DFT results

the In3PTe3 (11-20) surface (space group R3m) was studied in r²SCAN+rVV10, where its specific surface energy equals 0.49 J m-2. Within derived from AMSET without the carriers' screening of phonons (r²SCAN's bands fitted to HSE06's, with spin-orbit coupling), and from the phonons' Boltzmann equation (r²SCAN+rVV10), LaBiSe3 (space group Cmcm) is found to have a peak p-type ZT at 900 K with the lattice thermal conductivity scaled from 300 K of 0.53.